DFT results

Calculations on Zn2In2Se5 (space group R3m) with r²SCAN+rVV10 yield an electron eff. mass (ab plane) of 0.081 m0 and a me*[001] of 0.11 m0. Calculations on Zn2SiS4 (space group I-42m) with DFT (r2SCAN) yield an electron eff. mass (ab plane) of 0.27 m0 and a me*[001] of 0.84 m0. With DFT (r2SCAN), we obtain for RaAc2PtO5 (space group P4/mbm) an electron eff. mass (ab plane) of 0.64 m0 and a me*[001] of 1.2 m0. Calculations on K2Al2O(OH)6 (space group Aea2) with DFT (r2SCAN) yield an electron effective mass along [010] of 0.48 m0, an electron effective mass me* along the a direction of 0.48 m0 and a me*[001] of 0.49 m0. With DFT (r2SCAN), we obtain for Mg9Ge5 (space group R-3) an electron eff. mass (ab plane) of 0.24 m0 and a me*[001] of 0.22 m0. With DFT (r2SCAN), we obtain for LiSr2Nb3O10 (space group C2) an electron effective mass along [010] of 0.32 m0 and an electron effective mass me* along the a direction of 0.33 m0. Calculations on Mn3Fe4V6O24 (space group P-1) with r²SCAN+U yield an electron m* at 10° relative to [111] of 6.3 m0 and a conduction-band effective mass at 14° to the b direction of 12 m0. Calculations on BSe (space group R-3m) with r²SCAN+rVV10 yield an electron eff. mass (ab plane) of 0.31 m0 and a me*[001] of 0.47 m0. With r²SCAN+rVV10, we obtain for KCrP2Se5S2 (space group C2) an electron effective mass along [010] of 2.1 m0, an electron m* at 9° relative to [10−1] of 22 m0 and an electron m* at 8° relative to [101] of 26 m0. With r²SCAN+rVV10, we obtain for BaGeTe2 (space group C2/c) an electron effective mass me* at 15° from a of 0.37 m0, an electron effective mass along [010] of 0.56 m0 and a me* at 15° from the ab-plane normal of 2.4 m0. Calculations on HgGe(PO4)2 (space group C2/m) with DFT (r2SCAN) yield an effective mass of electrons in the [101] direction of 0.38 m0, an electron effective mass along [010] of 0.64 m0 and an electron m* at 4° relative to [10−1] of 0.67 m0. Calculations on CuInHfSe4 (space group Imma) with DFT (r2SCAN) yield an electron effective mass me* along the a direction of 0.20 m0, an electron effective mass along [010] of 0.33 m0 and a me*[001] of 0.54 m0. With r²SCAN+rVV10, we obtain for KBiCuBr6 (space group C2) an electron effective mass along [010] of 6.2 m0, an electron m* at 7° relative to [101] of 14 m0 and an electron m* at 10° relative to [10−1] of 27 m0. Calculations on KSbBr2F4 (space group P42/m) with DFT (r2SCAN) yield an electron eff. mass (ab plane) of 0.78 m0 and a me*[001] of 3.8 m0. Calculations on AgIrTe2 (space group R-3m) with r²SCAN+rVV10 yield an electron eff. mass (ab plane) of 0.27 m0 and a me*[001] of 0.23 m0. With r²SCAN+U, we obtain for Dy2Mo2O7 (space group I4_1/a) an electron eff. mass (ab plane) of 1.6 m0 and a me*[001] of 2.4 m0. Calculations on Mg2Cr3O8 (space group P63mc) with r²SCAN+U yield an electron eff. mass (ab plane) of 3.4 m0 and a me*[001] of 32 m0. With DFT (r2SCAN), we obtain for Na2LaInF8 (space group Pmmm) an electron effective mass me* along the a direction of 0.65 m0, an electron effective mass along [010] of 0.80 m0 and a me*[001] of 0.92 m0. Calculations on La2OSe2 (space group Pnma) with r²SCAN+rVV10 yield an electron effective mass along [010] of 0.44 m0, a me*[001] of 0.61 m0 and an electron effective mass me* along the a direction of 1.4 m0. Calculations on YTaIr2Sb2 (space group Pmn21) with DFT (r2SCAN) yield a me*[001] of 0.55 m0, an electron effective mass me* along the a direction of 0.85 m0 and an electron effective mass along [010] of 1.2 m0. With DFT (r2SCAN), we obtain for RaGe6N8 (space group Imm2) an electron effective mass me* along the a direction of 0.36 m0, a me*[001] of 0.79 m0 and an electron effective mass along [010] of 0.94 m0. With DFT (r2SCAN), we obtain for AuScS2 (space group C2/m) an electron effective mass along [010] of 0.32 m0, a me* at 10° from c of 0.55 m0 and a me* (10° from a*) of 0.73 m0. Calculations on Li3(NH)(NH2) (space group Pm) with DFT (r2SCAN) yield an effective mass of electrons in the [10−1] direction of 0.48 m0, an electron m* at 20° relative to [101] of 0.53 m0 and an electron effective mass along [010] of 0.54 m0. With r²SCAN+rVV10, we obtain for Li2CaHfCl8 (space group P-1) a me*[001] of 0.96 m0, a conduction-band effective mass 15° off the ac-plane normal of 2.9 m0 and a me* (3° from a*) of 45 m0. Calculations on RbMnIBr2 (space group P2_1/m) with r²SCAN+U+rVV10 yield an electron effective mass along [010] of 1.0 m0, a me* (3° from a*) of 1.8 m0 and a me* at 3° from c of 2.2 m0. Calculations on RbRuH2Cl8 (space group P-1) with r²SCAN+rVV10 yield an electron m* at 5° relative to [01−1] of 20 m0 and a me* (14° from a*) of 24 m0. Calculations on ordered Ba0.5Ca0.5HgF4 (space group I-4m2) with DFT (r2SCAN) yield an electron eff. mass (ab plane) of 0.57 m0 and a me*[001] of 0.56 m0. Calculations on NaC2O3N2H3 (space group P2_1/m) with DFT (r2SCAN) yield an effective mass of electrons in the [10−1] direction of 2.8 m0, an electron m* at 21° relative to [101] of 9.4 m0 and an electron effective mass along [010] of 9.7 m0. With DFT (r2SCAN), we obtain for ZnMnSe2 (space group P3m1) an electron eff. mass (ab plane) of 0.18 m0 and a me*[001] of 0.31 m0. Calculations on KTiIO6 (space group P312) with DFT (r2SCAN) yield an electron eff. mass (ab plane) of 0.69 m0 and a me*[001] of 6.3 m0. With r²SCAN+rVV10, we obtain for NaScPuCl6 (space group P-31c) an electron eff. mass (ab plane) of 5.8 m0 and a me*[001] of 48 m0. Calculations on NdOF (space group Pnma) with DFT (r2SCAN) yield an electron effective mass me* along the a direction of 1.1 m0, a me*[001] of 1.7 m0 and an electron effective mass along [010] of 2.6 m0.